First-principles data

r²SCAN+U gives monoclinic Mg₂(CO₃)F₂ in C2/c an average volume per atom of 9.8 Å3/atom. r²SCAN gives orthorhombic MgAl₂SiO₆ in P2₁2₁2₁ an average volume per atom of 10.0 Å3/atom. r²SCAN+U predicts that orthorhombic YNiNbO₅ in Pbam has an average volume per atom of 12.1 Å3/atom. r²SCAN+U gives orthorhombic NaFe₂SbO₆ in Pbcm an average volume per atom of 11.7 Å3/atom.